Calculated properties

## C at the coincidence boundary between Cu (111) and Mo (110), 1 solute per 1.11 nm², 10:8 surface unit cell match, twist angle 5.3°, Mo strain 0.3% and -1.7%
r2SCAN results
remark: this method missed its lab check; an idealized interface, with no sites tried inside the Mo; the conductor would break within itself first
Rice-Wang change in the work of separation per solute atom (negative if embrittling) (solute on the Mo fracture surface): -0.76 eV
change in the work of separation per area (solute on the Mo fracture surface): -0.11 J/m²

## bare InP(110), reaction AlMe3 → AlMe2* + Me* (dissociative adsorption), 1.47 nm² cell
ωB97M-V//r2SCAN+rVV10 results
remark: r2SCAN+rVV10 missed its lab check on barriers
activation barrier (from the adsorbed state): 0.34 eV
transition-state energy (relative to the separated reactants): -1.05 eV
reverse barrier: 0.35 eV

## GaAs, N_As–Si_Ga pair, charge -1, Cs symmetry, local vibrational mode: the highest of 5, shared by the defect's Si and N
HSE06 at r2SCAN's lattice results
harmonic wavenumber (64-site cell, one k-point): 827 cm-1

## 4H-SiC (P6_3mc), N_C–O_C pair, C(h)–C(h) pair, M = 1 μB (q = +2), M = 0 μB (q = +1), metastable at q = +1
DD-r2SCAN results
remark: the pair isn't bound at some charges; such values missed their lab check
relaxation energy (charge +2, from the geometry of charge +1): 1.17 eV
Huang Rhys factor (charge +2, from the geometry of charge +1): 28
effective phonon energy (charge +2, along the +2/+1 configuration coordinate): 39 meV
relaxation energy (charge +1, from the geometry of charge +2): 0.65 eV
Huang Rhys factor (charge +1, from the geometry of charge +2): 16
effective phonon energy (charge +1, along the +2/+1 configuration coordinate): 36 meV

## gaseous MgMe2, name: dimethylmagnesium
binary-encounter-Bethe (BEB) theory on G0W0 levels//ωB97X-D3(BJ) results
remark: not checked against measurements
total electron-impact ionization cross section at 10 eV: 0.209 Å²
total electron-impact ionization cross section at 12 eV: 0.877 Å²
total electron-impact ionization cross section at 15 eV: 2.36 Å²
total electron-impact ionization cross section at 20 eV: 4.88 Å²
total electron-impact ionization cross section at 30 eV: 8.00 Å²
total electron-impact ionization cross section at 50 eV: 9.99 Å²

## freestanding (101)-oriented ZrO2 thin film 8 cation layers thick, cut from the ferroelectric orthorhombic Pca2_1 phase, polar direction c, strained +1.5% along both in-plane directions, no surface passivation
r2SCAN+rVV10 results
remark: not checked against measurements; it may have no barrier to the lower form; only metastable
effective coordination number in cation layer 6 (counted from the polarization's positive face): 6.9

## Ru(0001)-(2×2)-O (hcp hollow, 1/4 ML), band of the symmetric Ru-C stretch of CH bonded to two C and Ru (one mode per cell) at the reacting site after the step RuCp2 → Ru(C5H5)* + C5H5*, 1.0 nm² surface cell
r2SCAN+rVV10 results
remark: the product may have lower forms
mean length of the stretching bonds: 2.185 Å
Cartesian force constant between the bond's two atoms (along the bond): 5.6 eV/Å²

## ZnO:Ca (25 cat%), layered hexagonal structure with the layers fixed flat, lattice-matched in plane to wurtzite (0001), biaxially strained by +3%, one SQS supercell (Zn36Ca12O48)
r2SCAN+rVV10 results
volume per cation site: 24.28 Å³
c/a ratio: 1.340
mean in-plane stress (positive if tensile): -4.4 GPa

## wurtzite GaN (P63mc), Ge on Ga's site next to Li on Ga's site, in its lowest form at each charge
HSEsol results
remark: not checked against measurements
relaxation volume (charge +1, Fermi level at the valence band top): 2.1 Å³
relaxation volume (charge +1, Fermi level at the conduction band bottom): 8.0 Å³
slope of the formation energy with tensile biaxial strain in the (001) plane (charge +1, Fermi level at the valence band top): -98 meV/%
slope of the formation energy with tensile strain under uniaxial stress along [100] (charge +1, Fermi level at the valence band top, minimum over orientations): -52 meV/%
slope of the formation energy with tensile strain under uniaxial stress along [100] (charge +1, Fermi level at the valence band top, maximum over orientations): -6 meV/%

## gaseous Ba(diglyme)2(C2H12B2N)2 (C2H12B2N has SMILES [BH3-][N+]([BH3-])(C)C), from the crystal with space group P21/c, 4 formula units per primitive cell
rev-vdW-DF2 results
dipole moment: 1.28 D
mean Ba-O bond length: 2.973 Å
mean Ba-B bond length: 3.313 Å

## C (Fd-3m), S on C's site next to interstitial H, net spin 1 μB at charge 0 and 0 μB at charge -1
HSE06 + one-dimensional multiphonon theory results
remark: such values missed their lab check badly, and real capture can be far faster
direct multiphonon capture cross-section at 300 K (electron capture at charge 0): 8.2e-16 cm²
direct multiphonon capture cross-section at 150 K (electron capture at charge 0): 1.1e-15 cm²
direct multiphonon capture cross-section at 450 K (electron capture at charge 0): 7.1e-16 cm²
direct multiphonon capture coefficient at 300 K (electron capture at charge 0): 1.4e-08 cm³/s
activation energy of the capture cross-section near 300 K (electron capture at charge 0): -0.01 eV

## gas-phase abstraction Sc(Me-amd)3 + OH → Sc(CH3NC(CH2)NCH3)(Me-amd)2 + H2O, Me-amd: N,N'-dimethylacetamidinate
ωB97X-D3(BJ) results
activation entropy at 298 K and 1 bar (from separated reactants, doublet path): -167.7 J/(mol K)
zero-point contribution to the activation enthalpy (from separated reactants, doublet path): -0.2 kJ/mol